Computed values

Formula; Case; Theory; Remark; Result
ZnO (P63mc) with Sb on 2.08% of the Zn sites (8.8×10²⁰ cm⁻³); periodic array of neutral dopants, at the undoped r2SCAN lattice, site symmetry 3m, no spin-orbit coupling; TASK on r²SCAN geometries; "the same calculation in HSE06 missed its lab check; another form is close in energy, and other methods may prefer it"; "calculated change in the band gap (undoped host with as many electrons in jellium) -0.045 eV; rise of the absorption edge (undoped host with as many electrons in jellium) 1.059 eV; optical effective mass (undoped host with as many electrons in jellium) 0.431 m_e; unscreened plasma energy (undoped host with as many electrons in jellium) 1.68 eV"
amorphous HfO2 film surface with an areal OH density of 6.7/nm²; "reaction MoO2Cl2 → MoO2Cl* + Cl* at a full inhibitor layer of butylphosphonic acid (bound by BuPO3H2 + OH* → PC4H10O3* + H2O; 3.3 per nm²), less one molecule per cell,, 1.19 nm² cell, gas at 10 Pa"; transition-state theory on HSE06-D3(BJ)//r²SCAN+rVV10; "not checked against measurements; one patch of a glass that a learned potential made; with estimated vibrations"; log10 of the rate constant of the reaction from the adsorbed state in s⁻¹ (400 °C) 10.6